Calculated properties

When AlH(OH)2 → Al(OH)2 + H (gas phase) is calculated with B2GP-PLYP-D3(BJ)//ωB97X-D3(BJ) (remark: not checked against measurements), the bond dissociation energy D_0 is 3.58 eV.
When interstitial Fe in ZnInGaO4 (space group R3m) (ordered model, charge +3, 5 unpaired electrons, no free-carrier scattering, averaged over directions) is calculated with r²SCAN + T-matrix and Boltzmann transport (remark: this method missed its lab check on dopants that give free carriers; the defect's scattering is probably a little low; leaves out scattering by the defect's spin or reorientation; the real, disordered material conducts heat much less well), the lattice thermal conductivity (LTC) with 1 × 10^17 defects/cm^3 at T = 300 K is 24.7 W m-1 K-1, the κL at 300 K with 1 × 10¹⁸ defects/cm³ is 24.5 W m-1 K-1, the lattice thermal conductivity (LTC) with 1 × 10^19 defects/cm^3 at T = 300 K is 22.8 W m-1 K-1, the lattice contribution to the thermal conductivity at 300 K with 1 × 10²⁰ defects per cm³ is 16.5 W m-1 K-1 and the phonon heat conductivity for 1 × 10²¹ defects per cubic centimeter at 300 K is 8.71 W m-1 K-1.
When an oxygen–boron defect pair (O_i–B_Si) in diamond cubic Si (space group Fd-3m) (charge -1, C1 but nearly Cs symmetry, local vibrational mode: the 4th highest of 5) is calculated with r²SCAN, the ν_harm is 609 1/cm and the harmonic wavenumber ν̃ after ¹¹B → ¹⁰B isotope substitution of the defect boron atom is 612 1/cm.
We ran r²SCAN on a copper–nitrogen defect pair (Cu_i–N_O) in quartz (SiO2) (space group P3_221) (ground-state configuration in each charge state) (remark: the supercell may bias an open shell's anisotropy; not checked against measurements) and found that its formation energy shift per percent of tensile biaxial (001) strain, q = +2, at EF = EV is -30 meV/%, its lowest slope of formation energy vs. tensile strain among defect orientations, uniaxial stress along [100], charge +2, Fermi level at the valence band maximum is -28 meV/% and its maximum strain derivative of the defect formation energy over orientations, uniaxial tension along [100], charge state +2, Fermi level at the VBM is 8 meV/%.
We ran r²SCAN+rVV10 on a Wulff-shaped particle of tetragonal (P42/nmc) ZrO2 (bare, from bulk and surface energies alone) (remark: this method missed its lab check; rough under about 2 nm) and found that its equivalent sphere diameter below which it is more stable than the monoclinic (P21/c) phase (at that phase's density) is 0.60 nm.
When an O vacancy near the interface of amorphous HfO2 on amorphous In3GaZn2O8 (0.7 Å into the amorphous In3GaZn2O8 from interface 2, at a site bonded to 1 Hf + 3 In) is calculated with r²SCAN (remark: one site in one model; not converged with the cell's size; a lower structure may be missing; the same calculation in HSE06 missed its lab check), the spacing of the (q/q−1) and (q+1/q) charge transition levels, U_eff = ε(q/q−1) − ε(q+1/q), at q = +1 is -0.76 eV.
When Sr on C's site in 3C-SiC (space group F-43m) (charge +4, no free-carrier scattering) is calculated with PBEsol (partly with r²SCAN force constants) + T-matrix and Boltzmann transport (remark: the same calculation in r2SCAN missed its lab check on dopants that give free carriers; the defect's scattering is probably a little low; rough, as it's largely extrapolated to long waves; from a small supercell, whose images affect the defect strongly; rough, as an atom is too loosely held to be harmonic), the phonon heat conductivity for 1 × 10²¹ defects per cubic centimeter at 300 K is 36.8 W m-1 K-1.
We ran RPBE//r²SCAN+rVV10 on the etch step *GeF2 + HF(g) → *GeF2-F + H (on 1 O) (HF splitting its H-F bond) on fluorinated rutile GeO2(110), with 5.6 terminal F and 5.6 bridging F per nm² (at a site with one Ge that starts bonded to O at 1.84, O at 1.84, O at 1.86, O at 1.86, F at 1.92 and F at 1.92 Å, 1.07 nm² cell) (remark: not checked against measurements; other bonds change too; sensitive to the slab's thickness; the product isn't quite the equation's) and found that its backward barrier is 0.35 eV.
We ran r²SCAN+rVV10//rev-vdW-DF2 on the reaction MoCp2* + H* → Mo(Cp)* + CpH* on Mo/Si-terminated tetragonal MoSi2(110) (remark: this method puts whole depositions too far uphill) and found that its reaction energy for separately adsorbed reactants and products is -0.43 eV.
When a free-standing (001) film of 6 cation layers cut from polar orthorhombic (Pca21) Hf0.5Zr0.5O2 (polar axis c, Hf and Zr in alternate planes, with 2 H2O taken up on each face and 1 × (H⁺ taken off on the positive face and H⁺ added on the negative face) per 26 Å² cell) is calculated with r²SCAN+rVV10 (remark: not checked against measurements; sensitive to the arrangement of H; the k-mesh can miss a band edge), the E_vac − E_CBM(bulk) at the positive polar face is 1.44 eV and the bulk-referenced electron affinity (negative polarization face) is 0.89 eV.
When atomic Br adsorbed on bare cubic TaN(100), distorted (surface concentration 0.65E14 cm-2) is calculated with r²SCAN+rVV10 (remark: the thin slab distorts; the surface is metastable, as it has a lower form), the distortion energy of the surface on adsorption is 0.29 eV, the interaction energy of the deformed adsorbate and surface is -4.38 eV, the change in nonlocal dispersion energy on adsorption is -0.17 eV, the ΔZPE of adsorption is 0.02 eV and the largest harmonic wavenumber of the adsorbed species is 204 1/cm.
When the reaction B-N + H2 → B-H + H-N of one molecule with one B-N bond in amorphous sp²-bonded BN (at one 1.46 Å bond picked as typical, with the attacked B bonded to 3 N, and the leaving N to 3 B at angles of 119° and 129° to the bond) is calculated with r²SCAN on r²SCAN+rVV10 geometries (remark: barely checked against measurements; the glass is a bond-switching model; probably about 0.2 eV too low, to judge by coupled cluster on molecules; the attacked bond doesn't fully break), the saddle-point energy (isolated molecule + pristine glass taken as zero) is 2.02 eV and the energy barrier relative to the most stable pre-reaction complex at the bond is 2.07 eV.